Relaxed structures from a DFT study of interstitial H near the interface of amorphous HfO2 on amorphous SiO2

They can include metastable forms and reference structures, such as a clean host or a free molecule. Learned potentials proposed many of the starting structures, and made any amorphous part.

A periodic cell (HHf80O300Si70, net moment 1 μB), relaxed in HSE06:
451
Lattice="11 11 0 -11 11 0 0 0 24.3671" pbc="T T T"
Hf -2.983 7.368 0.142
Si -3.016 13.347 0.15
O -3.979 14.667 0.063
O 7.054 14.65 0.123
Hf -2.964 18.352 0.108
Hf 3.358 10.774 0.238
Si 8.056 13.359 0.217
Hf -7.77 10.73 0.274
O 0.817 19.595 0.471
O 1.155 3.276 0.558
O 0.785 8.803 0.572
O 1.219 14.271 0.572
Hf -6.683 7.592 0.911
Hf 4.335 7.602 0.932
O -3.989 12.217 0.871
O 7.118 12.217 0.941
O -1.697 13.784 1.03
O -1.646 2.815 1.109
Hf -0.384 4.676 1.138
Hf -0.415 15.614 1.109
O -4.778 8.038 1.249
O 6.26 8.035 1.228
Hf -0.217 21.178 1.224
O 1.706 11.28 1.305
O -2.278 16.75 1.329
O -2.272 5.758 1.365
Hf -0.128 10.474 1.422
O -9.506 11.251 1.354
O -1.958 19.685 1.407
O -2.02 8.663 1.455
Hf -3.715 10.068 1.508
Hf 7.323 10.091 1.508
O -7.599 9.266 1.86
O 3.529 9.312 1.889
O -7.093 11.845 1.889
O 4.039 11.907 1.88
O -1.983 11.147 1.979
O 9.178 11.158 2.025
Hf 2.277 13.127 2.079
Hf -8.765 13.171 2.098
O 0.575 5.995 2.308
O 0.589 16.866 2.313
O -6.768 14.287 2.407
O 3.393 6.722 2.482
O 4.155 14.376 2.517
O 3.4 17.698 2.47
Hf -5.336 12.882 2.623
Hf 5.682 12.96 2.698
O -5.208 10.763 2.87
O 0.165 12.351 2.889
O -3.629 13.925 2.888
O 0.21 9.155 3.02
O 5.916 10.842 2.95
O 7.447 13.951 2.981
Hf -3.193 15.899 2.992
O 0.207 20.039 2.962
O 0.328 1.828 3.131
Hf -3.104 4.932 3.055
Hf -1.741 12.891 3.102
Hf -1.682 1.885 3.16
O 1.921 3.879 3.221
O -1.163 4.175 3.236
O -1.232 15.113 3.171
Hf 1.646 7.669 3.278
O 7.629 9.21 3.328
Hf 1.615 18.568 3.271
O -5.031 5.517 3.441
O -3.404 9.255 3.39
O 1.487 14.451 3.408
Hf -1.643 8.329 3.468
Hf -7.366 10.454 3.507
Hf 3.775 10.489 3.523
O -5.117 16.419 3.453
Hf -1.642 19.234 3.494
Hf 3.82 4.945 3.553
Hf 4.003 16.093 3.652
O 2.576 12.043 3.928
O -8.419 12.103 3.98
O -2.712 6.68 4.117
O -2.773 17.598 4.051
Hf 0.413 5.035 4.308
Hf 0.319 15.961 4.335
O -2.777 11.626 4.388
O -0.08 7.129 4.492
O -8.269 8.759 4.467
O 2.791 8.824 4.468
O 8.324 11.583 4.452
O -0.11 18.058 4.509
O -5.531 12.631 4.612
O 5.372 12.743 4.622
O 2.174 16.951 4.587
O 2.194 6.064 4.662
Hf -4.382 10.265 4.837
Hf 6.76 10.148 4.89
Hf 1.134 12.99 5.005
Hf 1.108 1.927 5.119
O -6.383 10.234 5.201
O 4.758 10.211 5.216
O -0.984 13.37 5.151
O -1.007 2.367 5.265
O -3.453 4.48 5.282
O -7.051 14.913 5.312
O 3.878 14.923 5.314
O -3.432 15.383 5.287
Hf -4.396 6.38 5.407
O 6.185 8.224 5.386
O -4.855 8.313 5.393
O -1.642 9.04 5.412
Hf -4.441 17.262 5.385
O -1.754 19.901 5.404
O 4.554 17.337 5.476
O 4.541 6.32 5.62
O 1.316 3.872 5.74
O 0.321 11.174 5.703
O -10.677 11.143 5.768
O 1.256 14.889 5.821
O -0.834 5.29 6.001
O -0.885 16.265 6.039
Hf -6.859 8.405 6.134
Hf 4.176 8.398 6.144
Hf -1.745 11.321 6.097
Hf -1.092 7.3 6.335
Hf 9.243 11.396 6.275
Hf -6.472 13.203 6.282
Hf 4.445 13.244 6.326
Hf -2.079 3.703 6.435
Hf -1.128 18.262 6.439
Hf -2.054 14.642 6.492
Hf 2.814 5.196 6.576
O 2.441 12.687 6.618
Hf 2.739 16.171 6.567
O -3.654 10.644 6.693
O -8.471 12.691 6.661
O 7.35 10.667 6.773
O -3.013 6.727 6.96
O -3.082 17.632 6.974
O 8.241 12.944 7.128
O 0.618 18.961 7.139
O 0.542 8.021 7.22
O 2.865 9.793 7.233
Hf 0.914 10.056 7.221
O -2.561 12.812 7.158
O -8.127 9.764 7.287
Hf 0.898 20.991 7.296
O 3.194 18.017 7.419
O 3.153 7.042 7.475
O -6.041 11.591 7.514
O 4.896 11.615 7.499
O -4.992 13.874 7.565
O 5.887 13.947 7.603
O 9.864 10.091 7.745
O -1.115 10.326 7.79
O -5.877 8.735 7.899
O 5.099 8.752 7.912
O 3.418 14.72 7.943
O 0.022 2.923 8.025
O 3.493 3.729 7.953
O 1.258 5.439 8.02
O 1.272 16.478 8.011
O 0.04 13.995 8.074
H -0.573 2.118 8.171
Hf -4.151 11.946 8.229
Hf 6.736 12.037 8.248
O -5.289 5.779 8.278
O -2.146 4.309 8.375
O 5.673 5.741 8.376
O -2.195 15.264 8.424
Hf 1.847 13.263 8.523
Hf 1.997 2.259 8.567
O 1.03 11.387 8.716
O -9.989 11.46 8.682
Hf -3.27 6.029 8.891
Hf 1.743 7.333 8.942
Hf -6.912 10.366 8.916
Hf 4.015 10.407 8.919
Hf -3.274 17.027 8.932
Hf 1.784 18.326 8.879
O -1.244 17.595 8.997
Hf -0.214 4.699 9.226
O -1.269 6.551 9.171
Hf -5.785 14.902 9.204
Hf 5.108 14.998 9.226
Hf -0.198 15.637 9.181
Hf -6.098 7.411 9.377
Hf 4.846 7.419 9.368
O -7.545 12.333 9.528
O 3.393 12.35 9.525
O 0.516 19.893 9.533
O -7.777 8.608 9.635
O 3.146 8.658 9.604
O -4.861 10.429 9.564
O 6.051 10.493 9.578
Hf 10.118 10.904 9.642
O -2.514 12.069 9.648
O 0.44 8.876 9.672
O 8.387 12.138 9.651
O -4.047 7.603 9.822
O 6.902 7.621 9.788
Hf -0.808 10.762 9.753
O 3.364 6.138 10.021
O 3.504 17.021 9.953
O -4.967 13.156 10.073
O 5.964 13.231 10.067
O -4.071 4.601 10.168
O -4.036 15.545 10.191
O 1.397 3.535 10.258
O 1.402 14.559 10.302
O 0.846 6.149 10.523
O 9.044 9.328 10.539
O 0.905 17.203 10.464
Hf -2.949 13.852 10.593
Hf 7.957 13.893 10.62
O -1.926 9.294 10.685
O -1.165 3.69 10.828
Hf -0.645 18.715 10.754
Hf -0.656 7.644 10.909
Hf 7.056 9.391 10.93
O -6.962 14.745 10.936
O -1.143 14.735 10.871
Hf -3.927 9.366 10.996
O 3.998 14.746 10.999
O -0.122 0.924 11.115
O -0.131 11.962 11.116
O -5.865 8.386 11.317
O 5.084 8.397 11.277
O -7.022 10.676 11.305
O 3.888 10.665 11.319
Hf -6.737 12.741 11.443
Hf 4.179 12.734 11.421
Hf 2.541 5.072 11.487
Hf 2.528 16.105 11.469
O -2.11 17.634 11.703
Hf 0.274 2.637 11.862
O -2.083 6.624 11.925
Hf 0.28 13.665 11.906
Si -6.805 9.368 12.226
Si 4.176 9.367 12.225
O -3.711 10.885 12.196
O 7.308 10.889 12.159
O -8.58 13 12.344
O 2.372 12.959 12.389
O -3.038 13.389 12.463
O 7.87 13.422 12.477
O 0.305 18.838 12.458
O 0.354 7.867 12.564
O 7.225 8.19 12.885
O -8.11 8.751 12.949
O 5.437 12.607 12.913
O -5.5 12.663 12.95
O 0.988 4.381 12.963
O -3.762 8.219 13.006
O 2.927 8.738 13.036
O 0.986 15.399 13.011
O 3.466 16.933 13.021
O 3.454 5.89 13.051
Si -3.955 12.198 13.087
Si 6.986 12.18 13.056
Si -2.662 17.997 13.156
Si -2.628 7.069 13.351
O 5.213 9.746 13.445
O -5.818 9.757 13.484
O 0.34 1.955 13.75
Si -9.131 12.498 13.825
O 0.31 12.964 13.794
O -8.99 10.927 13.927
Si 1.824 12.456 13.869
O 1.91 10.879 13.983
O -3.338 16.786 13.978
Si 0.006 18.619 14.014
Si 0.054 7.62 14.117
Si 6.186 8.649 14.104
O -3.296 5.888 14.216
Si -4.84 8.689 14.186
O -1.604 18.718 14.15
O -1.366 4.175 14.261
O -1.548 7.823 14.297
Si -8.771 9.401 14.295
Si 0.224 4.585 14.423
Si 4.322 6.046 14.394
O 5.385 7.291 14.383
Si 2.281 9.388 14.386
O -1.354 15.232 14.399
Si 4.307 17.066 14.383
O -5.654 7.333 14.461
Si 0.242 15.632 14.48
O -3.514 11.908 14.612
O 7.42 11.897 14.58
O -5.973 15.601 14.639
O 5.071 15.644 14.6
O 0.413 6.162 14.669
O 0.438 17.22 14.675
O 0.837 19.763 14.779
O 0.958 8.664 14.935
O -8.199 13.2 14.914
O 2.788 13.122 14.954
Si -2.671 15.849 15.131
Si -2.593 4.77 15.158
O 7.103 9.335 15.245
O -3.914 9.39 15.317
O -7.745 9.289 15.525
O 3.342 9.382 15.602
Si 7.641 10.816 15.73
O -3.803 14.844 15.744
O -3.777 3.825 15.753
O 0.709 3.903 15.803
O 3.538 6.354 15.796
Si -3.24 10.835 15.764
O 3.444 17.282 15.754
O 0.735 14.951 15.862
Si -5.418 14.895 15.992
Si 5.609 14.938 15.959
O -1.672 10.887 16.212
O 9.172 10.914 16.266
O -6.064 13.433 16.307
O 4.973 13.479 16.259
O -1.834 5.418 16.424
Si -7.624 13.003 16.408
Si 3.437 13.017 16.423
O -2.141 16.748 16.368
O 0.264 1.474 16.825
O 0.386 12.457 16.844
O -7.957 11.516 16.91
Si -7.63 9.949 16.985
O 6.745 11.209 17.003
O 3.218 11.554 17.036
Si 0.871 2.973 17.107
Si 3.36 9.965 17.103
O -3.972 11.258 17.13
Si 0.948 13.978 17.133
Si 4.307 6.236 17.225
O 5.064 15.837 17.212
Si 4.149 17.184 17.213
O -5.954 15.784 17.254
O 2.469 2.926 17.385
O 5.557 7.247 17.418
O -6.122 9.905 17.444
Si -0.91 11.658 17.431
Si 9.986 11.683 17.442
O 2.548 13.969 17.386
O -5.795 7.368 17.527
O 4.76 9.698 17.8
Si -2.108 5.719 17.975
O -8.522 9.09 18.01
O 2.326 9.157 18.043
Si -2.051 16.788 17.972
O -3.467 6.514 18.091
Si 6.152 10.341 18.201
Si -4.795 10.354 18.158
O -1.787 12.8 18.195
O 9.128 12.823 18.245
O 3.244 6.618 18.378
O 3.024 17.432 18.351
O -0.693 17.521 18.439
O 0.128 3.498 18.454
O -0.9 6.6 18.543
O 0.223 14.452 18.505
Si -4.598 7.483 18.603
O -4.03 8.994 18.586
O 7.053 9.059 18.595
O -0.55 10.603 18.613
O 10.392 10.599 18.573
O -2.227 15.312 18.574
O -3.229 17.6 18.643
Si 6.508 7.537 18.692
O -2.317 4.353 18.799
Si -1.282 14.105 19.014
Si -1.332 3.118 19.069
Si 2.6 7.939 19.087
Si 2.629 18.859 19.053
O -5.074 11.22 19.474
O 5.998 11.299 19.469
O 1.209 7.517 19.702
Si -0.303 18.227 19.837
O 1.229 18.658 19.761
Si -0.342 7.247 19.898
O -5.048 7.041 20.096
O 5.798 7.2 20.1
Si -1.086 10.244 20.104
Si 9.911 10.192 20.066
O -7.297 8.312 20.189
O -1.134 19.584 20.158
O 3.546 8.441 20.318
O -1.083 8.641 20.255
O -2.584 10.789 20.348
O 8.452 10.783 20.415
Si -4.004 11.494 20.638
O -1.385 13.913 20.63
O -1.33 2.878 20.683
Si 7.038 11.505 20.67
O -3.837 13.084 20.756
O 7.213 13.086 20.849
O -0.533 17.16 21.043
O -0.535 6.199 21.12
Si -6.23 7.503 21.103
O -0.045 21.855 21.118
Si 4.646 7.589 21.154
O -0.126 10.94 21.211
Si -2.694 13.858 21.588
Si -2.628 2.853 21.661
O 3.889 6.283 21.736
O 3.981 17.239 21.722
O -4.643 10.939 21.996
O 6.347 10.912 21.987
O -3.253 15.317 21.98
O -3.184 4.313 22.056
O -5.56 8.463 22.237
O 5.373 8.48 22.32
O 1.041 18.476 22.527
O 0.981 1.827 22.599
O 1.005 7.589 22.625
Si -10.568 11.285 22.588
O 1.018 12.896 22.589
Si -0.33 17.55 22.607
Si -0.339 6.632 22.669
Si 0.439 11.369 22.654
O -5.837 15.222 22.686
O 5.215 15.178 22.721
O 2.574 4.087 22.798
O 2.612 15.112 22.784
Si 3.84 5.138 22.898
O -9.266 10.246 22.946
Si 3.903 16.117 22.899
Si -4.901 9.735 23.002
Si 6.147 9.723 23.022
O 1.744 10.322 22.959
O -2.489 13.051 22.996
O 8.597 13.059 23.071
Si -4.345 15.618 23.147
O -1.568 18.415 23.12
Si -4.305 4.597 23.2
O -1.605 7.468 23.15
Si 1.928 2.785 23.528
Si 1.989 13.811 23.522
Si 1.624 19.613 23.468
O -4.25 6.128 23.615
Si 1.582 8.736 23.569
O -4.252 17.147 23.57
O -0.172 5.395 23.7
O -0.183 16.316 23.65
O -7.803 8.563 23.823
O 7.524 9.337 23.785
O -3.546 9.354 23.816
O 10.412 10.925 23.754
O 3.173 8.637 23.895
O -0.515 11.103 23.898
O 3.117 12.813 24.123
O -5.843 10.289 24.203
O -7.977 12.782 24.177
O 3.903 5.919 24.304
O 5.303 10.307 24.285
O 3.94 16.897 24.304

A periodic cell (HHf80O300Si70, charge -1), relaxed in HSE06:
451
Lattice="11 11 0 -11 11 0 0 0 24.3671" pbc="T T T"
O -3.973 14.68 0.042
Hf -2.968 7.344 0.135
O 7.015 14.671 0.073
Hf -7.634 10.794 0.222
Hf 3.259 10.767 0.237
Si -3.004 13.38 0.168
Si 7.968 13.355 0.188
Hf -2.979 18.35 0.176
O 0.743 8.688 0.441
O 1.203 3.273 0.555
O 1.177 14.272 0.566
O 0.856 19.791 0.655
Hf -6.664 7.608 0.905
Hf 4.31 7.625 0.877
O 7 12.246 0.934
O -3.946 12.267 0.932
O -1.714 2.793 1.064
Hf -0.418 4.622 1.137
O -1.694 13.815 1.062
O -4.747 8.029 1.189
O 6.22 8.006 1.232
Hf -0.225 10.297 1.245
Hf -0.423 15.645 1.156
O -9.287 11.297 1.296
O 1.55 11.271 1.253
O -1.959 8.722 1.373
O -2.283 5.829 1.475
Hf -3.723 10.11 1.465
Hf 7.255 10.081 1.517
O -2.292 16.814 1.508
O -2.019 19.686 1.452
Hf -0.132 21.501 1.464
O -7.447 9.336 1.85
O 3.376 9.281 1.872
O -6.963 11.942 1.864
O 3.936 11.888 1.875
O 8.989 11.135 2.003
O -1.935 11.15 1.96
Hf -8.722 13.146 2.062
Hf 2.189 13.107 2.088
O 0.643 5.874 2.268
O 0.653 16.888 2.285
O 3.456 6.72 2.454
O -6.835 14.418 2.533
O 4.181 14.382 2.516
O 3.435 17.729 2.472
Hf -5.332 12.989 2.737
Hf 5.635 12.957 2.705
O 0.122 1.322 2.863
O 0.217 9.112 2.923
O -5.125 10.838 2.933
O 5.802 10.799 2.937
O 0.211 12.556 2.985
O -3.598 14.038 2.993
O 7.359 14.01 2.964
O 0.184 20.171 3.034
Hf -1.778 1.883 3.118
Hf -1.736 12.899 3.093
O -1.193 4.121 3.203
Hf -3.109 4.967 3.215
Hf 1.656 7.638 3.219
O -1.157 15.137 3.23
Hf 1.614 18.654 3.215
O -3.445 9.152 3.267
Hf -3.074 15.989 3.272
O 1.46 3.437 3.377
Hf -1.65 8.296 3.403
O 7.523 9.175 3.364
O 1.626 14.543 3.42
Hf -7.253 10.495 3.491
Hf 3.703 10.46 3.507
Hf -1.673 19.339 3.458
O -5.033 5.504 3.62
Hf 4.041 5.133 3.688
Hf 3.985 16.083 3.672
O -4.99 16.536 3.663
O -8.454 12.045 3.902
O 2.537 12.015 3.933
Hf 0.391 5.001 4.298
O -2.651 6.684 4.293
O -2.791 11.605 4.344
Hf 0.416 16.01 4.326
O -0.067 7.131 4.396
O -8.234 8.799 4.412
O 8.174 11.613 4.395
O -2.632 17.709 4.368
O -0.077 18.121 4.399
O 2.754 8.772 4.47
O 2.205 5.996 4.551
O -5.683 12.732 4.644
O 5.363 12.698 4.648
O 2.2 17.022 4.604
Hf -4.295 10.095 4.838
Hf 6.653 10.158 4.893
Hf 1.133 1.986 5.009
Hf 1.124 13.007 5.005
O -0.989 2.326 5.149
O -6.282 10.175 5.184
O 4.66 10.202 5.233
O -1.004 13.348 5.199
O 3.891 3.924 5.314
O -1.73 9.1 5.291
O 3.901 14.905 5.336
O -3.329 4.447 5.406
O -4.832 8.181 5.437
O -1.677 20.117 5.378
O 6.153 8.212 5.495
O -3.33 15.464 5.464
O 4.484 6.328 5.569
O 4.491 17.305 5.569
Hf -4.444 6.237 5.676
O -10.698 11.183 5.707
O 0.287 11.199 5.695
Hf -4.45 17.26 5.744
O 1.296 3.915 5.766
O 1.29 14.897 5.824
O -0.818 5.326 5.978
O -0.797 16.303 6.019
Hf -6.873 8.388 6.115
Hf -1.801 11.388 6.084
Hf 9.222 11.361 6.12
Hf -1.154 7.32 6.21
Hf 4.128 8.398 6.157
Hf -1.16 18.289 6.227
Hf 4.471 13.223 6.366
Hf -6.586 13.251 6.376
Hf -1.875 3.638 6.565
Hf 2.753 5.179 6.583
O -8.594 12.682 6.632
O 2.443 12.661 6.635
Hf -1.892 14.64 6.603
Hf 2.778 16.173 6.596
O -3.692 10.683 6.68
O 7.327 10.675 6.732
O -2.942 6.808 7.043
O 0.459 8.11 7.109
O -2.924 17.805 7.086
O 0.472 19.017 7.144
O -8.207 9.694 7.247
O -2.643 12.869 7.154
O 8.387 12.873 7.162
Hf 0.822 21.042 7.231
Hf 0.827 10.14 7.258
O 2.769 9.724 7.389
O 3.187 7.04 7.465
O -6.122 11.572 7.498
O 3.19 18.024 7.473
O 4.917 11.595 7.561
O -5.107 13.9 7.623
O 5.931 13.918 7.616
O -1.192 10.368 7.765
O 0.031 3.139 7.873
O 3.414 3.735 7.921
O 1.224 5.607 7.946
O -5.927 8.789 7.873
O 5.087 8.783 7.911
O 9.892 10.482 7.85
O 0.019 14.079 8.027
O 3.447 14.708 7.952
O 1.281 16.506 8.035
O -5.162 5.792 8.088
O -5.134 16.802 8.055
Hf -4.253 11.994 8.224
Hf 6.808 12.019 8.27
O -2.167 4.325 8.436
Hf 1.847 13.282 8.517
O -2.181 15.268 8.515
Hf 1.762 2.223 8.57
O 0.882 11.517 8.719
Hf 1.683 7.486 8.761
O -9.813 11.256 8.773
Hf 1.687 18.404 8.811
Hf -3.204 6.069 8.945
Hf -7.046 10.39 8.892
Hf 4.057 10.364 8.967
Hf -3.2 17.055 8.978
Hf -0.152 4.697 9.162
O -1.198 6.553 9.219
O -1.183 17.52 9.246
Hf -6.104 7.409 9.307
Hf -5.915 15.038 9.262
Hf 5.135 15.027 9.263
Hf -0.156 15.655 9.264
Hf 4.916 7.396 9.351
O 3.334 12.299 9.529
O -7.59 12.391 9.49
O -7.817 8.531 9.636
O 0.428 8.999 9.575
O -4.924 10.477 9.573
O 6.131 10.48 9.588
O -2.578 12.148 9.636
O 0.461 19.92 9.602
O 3.206 8.508 9.681
Hf -0.915 10.843 9.746
O 8.485 12.178 9.699
H 0.166 1.852 9.796
O -4.082 7.638 9.788
O 6.952 7.636 9.8
O 3.863 5.789 9.922
Hf 10.288 10.959 9.877
O 3.811 16.816 9.951
O -5.018 13.239 10.079
O 5.98 13.232 10.068
O 1.474 3.673 10.164
O -4.095 4.648 10.182
O -4.131 15.65 10.189
O 1.405 14.551 10.31
O 1.092 6.333 10.419
O 1.08 17.26 10.491
O -1.945 9.298 10.641
O 9.119 9.349 10.64
Hf -3.013 13.937 10.565
Hf 7.984 13.926 10.633
O -1.122 3.69 10.827
Hf -0.582 7.703 10.871
O -1.143 14.731 10.912
Hf -0.605 18.714 10.876
Hf -3.964 9.381 10.97
Hf 7.12 9.397 10.967
O -7.009 14.673 11.067
O 3.985 14.66 11.054
O -7.075 10.635 11.225
O -0.208 11.941 11.174
O -5.904 8.36 11.287
O 5.155 8.37 11.293
O 3.928 10.603 11.269
Hf -6.748 12.704 11.388
Hf 4.158 12.684 11.435
Hf 2.576 5.114 11.459
Hf 2.609 16.114 11.463
O -0.314 0.689 11.649
Hf 0.353 2.55 11.641
O -2.042 6.645 11.82
O -2.08 17.648 11.816
Hf 0.278 13.644 11.921
Si 4.21 9.325 12.217
Si -6.833 9.362 12.186
O -3.653 10.886 12.178
O 7.297 10.903 12.184
O -8.629 12.819 12.322
O 2.335 12.793 12.404
O -3.109 13.434 12.425
O 0.395 7.795 12.547
O 7.792 13.46 12.479
O 0.363 18.78 12.568
O 1.045 4.323 12.723
O -5.529 12.581 12.922
O 5.397 12.567 12.941
O -3.723 8.185 12.96
O 7.272 8.22 12.954
O 2.936 8.741 13.011
O -8.173 8.908 12.959
Si -3.967 12.199 13.049
O 1.031 15.365 13.021
O 3.475 17.012 13.01
O 3.475 5.92 13.053
Si 6.964 12.196 13.075
Si -2.59 7.013 13.272
Si -2.632 18.022 13.26
O -5.784 9.732 13.402
O 5.214 9.744 13.449
O 0.414 2.35 13.821
Si -9.185 12.525 13.841
O 0.281 12.971 13.816
Si 1.736 12.305 13.875
O 1.601 10.721 13.982
O -9.418 10.966 14.036
O -3.278 5.803 14.08
Si 0.101 7.365 14.072
Si -4.797 8.684 14.125
Si 6.191 8.669 14.134
O -3.321 16.813 14.073
Si 0.045 18.561 14.119
O -1.418 4.005 14.233
Si 0.236 4.204 14.273
O -1.493 7.682 14.258
Si -8.865 9.495 14.316
O -1.562 18.716 14.258
Si 4.341 6.051 14.397
O 5.394 7.306 14.396
Si 2.207 9.291 14.365
O -1.347 15.208 14.408
Si 4.315 17.108 14.379
O 0.376 5.857 14.467
O -5.617 7.347 14.464
Si 0.261 15.566 14.484
O -3.513 11.938 14.581
O 7.426 11.913 14.598
O -5.947 15.607 14.646
O 5.031 15.661 14.575
O 0.453 17.143 14.74
O 1.052 8.34 14.944
O -8.14 13.074 14.914
O 0.896 19.666 14.909
O 2.763 12.864 14.966
Si -2.59 4.718 15.083
O -3.874 9.402 15.245
Si -2.637 15.837 15.179
O 7.083 9.364 15.288
O -7.739 9.506 15.461
O 3.283 9.467 15.559
O -3.807 3.827 15.713
Si -3.215 10.844 15.706
O 0.68 3.854 15.826
O 3.568 6.353 15.809
Si 7.644 10.842 15.758
O -3.78 14.838 15.779
O 3.456 17.339 15.752
O 0.746 14.875 15.862
Si 5.587 14.934 15.917
Si -5.398 14.884 15.995
O -1.642 10.907 16.136
O 4.961 13.464 16.178
O 9.178 10.9 16.3
O -6.034 13.418 16.295
O -1.878 5.425 16.351
Si 3.457 12.944 16.414
Si -7.592 12.996 16.434
O -2.073 16.703 16.426
O 0.302 1.423 16.872
O 0.431 12.397 16.855
Si -7.593 9.985 16.984
O 6.752 11.237 17.04
Si 0.885 2.946 17.122
Si 3.38 9.942 17.089
O -3.92 11.223 17.101
O -7.891 11.554 17.073
Si 0.98 13.921 17.135
Si 4.346 6.209 17.229
O 3.318 11.536 17.165
O 5.031 15.811 17.184
Si 4.143 17.175 17.215
O 2.582 13.938 17.345
O -5.958 15.74 17.267
O 2.492 2.952 17.364
O 5.639 7.167 17.398
O -6.069 9.861 17.374
Si -0.895 11.62 17.395
Si 10.001 11.66 17.478
O -5.792 7.335 17.568
O 4.81 9.586 17.694
Si -2.103 5.7 17.911
O -8.48 9.063 17.958
O 2.348 9.133 18.029
Si -1.994 16.758 18.03
O -3.462 6.485 18.105
Si -4.761 10.324 18.118
Si 6.156 10.284 18.175
O -1.746 12.762 18.194
O 9.128 12.811 18.236
O 3.304 6.614 18.39
O 3.009 17.418 18.35
O 0.156 3.45 18.491
O -0.89 6.579 18.485
O 7.108 9.026 18.531
O -0.578 10.513 18.536
O 0.271 14.392 18.519
O -0.645 17.5 18.511
Si -4.584 7.456 18.626
O -4.015 8.967 18.587
O -2.169 15.278 18.622
O -2.291 4.337 18.745
Si 6.561 7.509 18.675
O 10.386 10.608 18.65
O -3.18 17.562 18.701
Si -1.235 14.054 19.033
Si 2.652 18.862 19.038
Si -1.328 3.101 19.062
Si 2.613 7.918 19.076
O -5.046 11.216 19.42
O 5.93 11.164 19.493
O 1.219 7.46 19.661
O 1.264 18.707 19.79
Si -0.336 7.196 19.856
Si -0.26 18.245 19.892
Si -1.08 10.195 20.046
O -5.024 7.032 20.13
O 5.814 7.24 20.078
Si 9.882 10.194 20.136
O -7.253 8.326 20.152
O -1.06 8.597 20.236
O -1.118 19.584 20.208
O 3.536 8.45 20.313
O -2.571 10.745 20.316
O 8.392 10.73 20.443
Si -3.984 11.465 20.598
O -1.351 13.859 20.648
O -1.381 2.85 20.674
Si 6.974 11.454 20.676
O -3.804 13.048 20.757
O 7.156 13.042 20.786
O -0.556 6.143 21.073
Si -6.232 7.502 21.105
Si 4.654 7.6 21.129
O -0.093 10.941 21.096
O -0.462 17.203 21.121
O 10.862 10.868 21.241
Si -2.7 2.814 21.621
Si -2.672 13.833 21.596
O 3.906 6.281 21.685
O 3.93 17.255 21.699
O -4.641 10.892 21.941
O -3.249 4.282 21.986
O 6.29 10.926 22.029
O -3.237 15.298 21.955
O -5.581 8.45 22.266
O 5.366 8.468 22.316
O 1.014 7.507 22.532
O 0.994 1.874 22.59
Si -0.352 6.57 22.628
Si 0.413 11.344 22.57
O 0.972 12.88 22.58
Si -10.579 11.341 22.673
O -5.819 15.236 22.655
O 5.169 15.206 22.689
Si -0.347 17.62 22.686
O 1.003 18.566 22.698
O 2.579 4.125 22.766
O 2.569 15.114 22.788
Si 3.859 5.153 22.859
O 1.706 10.29 22.893
Si 3.854 16.135 22.884
Si -4.84 9.707 22.981
Si 6.099 9.718 23.046
O -9.268 10.309 22.988
O 8.492 13.022 23.038
O -2.472 13.055 23.02
Si -4.338 4.605 23.15
O -1.596 7.431 23.122
Si -4.324 15.623 23.124
O -1.612 18.461 23.156
Si 1.968 2.814 23.504
Si 1.572 8.68 23.455
Si 1.941 13.805 23.516
O -4.228 6.134 23.56
O -4.214 17.145 23.557
Si 1.594 19.725 23.614
O -0.221 5.343 23.684
O -0.238 16.368 23.713
O 3.147 8.633 23.828
O -3.477 9.336 23.769
O 7.471 9.343 23.82
O -0.592 11.012 23.755
O -7.803 8.643 23.865
O 10.474 11.074 23.921
O -7.887 12.829 24.093
O 3.061 12.79 24.102
O -5.695 10.31 24.233
O 3.917 5.943 24.257
O 5.211 10.253 24.305
O 3.911 16.931 24.276
